First-principles data

clean Si(001)-(2×1) surface, reaction AlCl3(g) → AlCl2* + Cl* (dissociative adsorption; the two halves go to the two atoms of one dimer) at whichever two nearby dimer atoms give the lowest path (bare Si and bare Si), 2.36 nm² supercell / r²SCAN+rVV10 (remark: the saddle may be that of another motion) / TS bond length of the new Al-Si bond 2.42 Å / TS bond length of the new Cl-Si bond 2.09 Å / saddle-point distance R(Al···Cl) of the bond broken in the reaction 3.85 Å